{"compound": "SiO2 on Si(001) (model 2)", "system": "Si atom (bonded to 1 H at 1.63 Å, 1 O at 1.64 Å and 2 Si at 2.35 Å; bonded to the added H; 2.8 Å into the Si from the interface) at a regular Si-Si bond with added H (charge +1; 1.9 Å into the Si from the interface) in a stack", "method": "HSE06 ΔSCF", "remark": "atoms' shifts narrowly missed their lab check; one small model of the interface; the frozen core made Si's shifts 12% too large in test molecules", "Si 2p binding energy shift with respect to the average in the interior of defect-free silicon [eV]": 2.28}